Computed values

CoMo2W2 in Cm, monoclinic by PET-OMat-S (machine-learned potential) -> V/N 15.1 Å³ per atom